Computed values

Within r2SCAN ΔSCF on r2SCAN+rVV10 geometries, a C atom (bonded to 3 H and Al) of intact adsorbed AlMeCl2 on α-cristobalite SiO2 (101) with silanol number α_OH = 4.9 nm⁻² (single silanols) (areal coverage of 0.61 per square nanometer) (remark: its lab check passed, but had no case like this) is found to have a C 1s core ionization energy (relative to the vacuum level of the surface with no adsorbate, calibrated using one experimental peak) of 289.00 eV.